Simulation summary

Within DFT (r2SCAN), LiNbO2 (P3m1) is found to have an average DOS within approximately ±0.4 eV of the Fermi level of 0.262 states/eV per atom. Within DFT-PBE, CdZnW2O8 (P2) (+2.4% uniaxial strain along [100], other dimensions held) is found to have a computed E_gap of 2.87 eV. A 2D sheet of Ge3Si3P4As2 (isotropic in-plane strain of +4%) was studied in HSE06@PBE, where its computed E_gap equals 2.06 eV. Zn7S5Se2 (I-4m2) was studied in PET-MAD-S 1.6+D3(BJ) (machine-learned potential), where its min. optical phonon freq. at Γ (imag. as negative) equals 48.59 cm-1. In2GaAlP4 (P3m1) was studied in DFT-PBE, where its ΔE_f equals -0.35 eV per atom. Within SevenNet-0 (machine-learned potential), Li8VO6 (R-3) is found to have a V/N of 8.5 Å3/atom. Within PBEsol+D3(BJ), ordered Ga0.5Al0.5Sb (P3m1) is found to have a V/N of 27.9 Å3/atom. Li2FeO2 (P-3m1) (constrained to the Li2MnO2 lattice) was studied in DFT-PBEsol, where its average DOS within approximately ±0.2 eV of the Fermi level equals 0.378 states/eV per atom, its spin polarisation near the Fermi level equals -100 % and its largest atomic spin magnetic moment equals 3.544 μB.